* NaAs₄O₆Br (P6/mmm): r2SCAN+rVV10 magnetic moment 0.00 μB/atom
* crystal of Ga₂O₃ with magnesium doping of 10^15.4 per cm³, thermally annealed at 1050 °C following 1050 °C growth at anion share 0.72 under hydrogen at 10^0 bar: HSE (33% exact exchange) with charged-cell correction (remark: hydrogen from H2 or its compound with the anion, whichever gives it the lower chemical potential) acceptor ionization energy 1.25 eV
* cubic CsHgCl3 (Pm-3m): r2SCAN+rVV10 crystallographic density D_x 4.96 g cm⁻³, E_compound − E_competing phases 7 meV/atom, crystal binding energy relative to isolated atoms 2.59 eV/atom, D(E_F) 0.04 per eV per atom
* La₃Ac₂Ni₆Si₆ (I4/mmm), spin-paired calculation: r2SCAN+rVV10 cell volume per atom 19.5 A^3/atom
* Sc₂Pt (Pnma): r²SCAN crystallographic density D_x 7.76 g cm⁻³, E_compound − E_competing phases -57 meV/atom, crystal binding energy relative to isolated atoms 5.62 eV/atom, D(E_F) 0.96 per eV per atom
* GdPdAl (P-62m): r²SCAN cell volume per atom 20.2 A^3/atom
* MoS2 with 25% WS2, doped with 10^18.5 cm⁻³ Ta, grown at 800 °C with anion share 0.6 and 10^−4 bar of hydrogen, annealed at 675 °C: r2SCAN (remark: hydrogen from H2 or its compound with the anion, whichever gives it the lower chemical potential; an upper limit) log10 of the compensating charge concentration in cm⁻³ 12
* K₂PO₄ (C2/m): r²SCAN cell volume per atom 15.7 A^3/atom